Computed values

BaRh2Sb (R-3m), (10-10) surface, 3.9 Å film
functional: r2SCAN+rVV10
computed band gap: 0.00 eV

Ni2AgIn2, (0001)-oriented film, roughly 10 angstroms thick, using the ordered phase's crystallographic axes
functional: HSEsol+SOC
work function: 4.25 eV

La7In (Fm-3m, no. 225), point defect Ga(In), 1 in every 4 substituted
functional: r2SCAN+SOC
substitution energy: 0.38 eV

ZrTiPdIn(110) slab (P4mm, no. 99), t_film = 6.4 Å
functional: PET-MAD-S 1.6 (machine-learned potential)
surface energy: 1.46 J/m2

Ni2AsPO8 (Imm2, no. 44)
functional: WC
remark: doubtful: it includes the strain energy of another functional's geometry
energy of mixing from NiAsO4 and NiPO4 in the I41md structure: 3.892 meV/atom

CsRbTe3 (Cc, no. 9), point defect V(Te)[0] (site 3 of 3), cell size N_atoms = 30
functional: HSE06 hybrid DFT
computed widest gap near the Fermi level: 1.018 eV
computed gap between filled and empty levels: 1.018 eV

LiScF4 (I41/a)
functional: r2SCAN meta-GGA
computed widest gap near the Fermi level: 6.999 eV
computed gap between filled and empty levels: 6.999 eV

SrPd2GaSi (P4/nmm, no. 129), point defect Sb(Si), 1 in every 8 substituted
functional: r2SCAN meta-GGA
lattice constant a: 4.361 Å
lattice constant c: 10.23 Å
mean distance from the doped site to its 5 nearest neighbours: 2.732 Å
change in volume per atom: 1.712 %

Y4Ag2InGa(11-20) slab (R-3m, no. 166), t_film = 12.8 Å
functional: HSE12
work function: 3.60 eV

LiCu2TaSe4 (P-42m, no. 111)
functional: DFT (PBEsol)
static dielectric constant: 6.3

ScPt2Zn (I-4m2, no. 119), point defect Pt(Sc)[0], cell size N_atoms = 36
functional: r2SCAN meta-GGA
mean outward shift of the defect site's first shell of neighbours: -0.023 Å
largest shift of a host atom: 0.161 Å

Ca2In2S5 (P-3m1, no. 164), two-dimensional (2D) nanosheet, layer number N = 1
functional: DFT-LDA
electron affinity: 4.94 eV

rhombohedral lanthanum iron oxide
functional: PBEsol+DMFT
largest lasting moment of a d shell in the paramagnet: 4.635 μB
largest instantaneous moment of a d shell: 4.668 μB

TaNbW2 (P4/mmm), (110) surface, 4.5 Å film
functional: HSEsol+SOC
computed band gap: 0.00 eV

ZnMoF6, point defect Fe(Mo) in a sheet, 1 in every 4 substituted
functional: HSE06 hybrid DFT
net spin moment of the cell: 10 μB
largest spin moment on one atom: 4.279 μB

Ge9C(100) slab (Imm2, no. 44), t_film = 5.8 Å
functional: r2SCAN meta-GGA
surface energy: 1.03 J/m2